Task: estimate the r2SCAN+rVV10 result for a surface Ti atom (bonded to 8 Si, and to P of the adsorbate; 0.1 Å below the adsorbate-free surface's top heavy atom) beside intact adsorbed PCl3 on pristine (001) facet of C54-type TiSi$_2$ (coverage 0.64 per nm²) (remark: the thin slab distorts; the surface is metastable, as it has a lower form; at best metastable, as a reacted form is lower).
Answer: smallest bond length d(Ti–Si) 2.51 Å, maximum Ti–Si bond length 2.93 Å and substrate–adsorbate bond distance d(Ti–P) 2.45 Å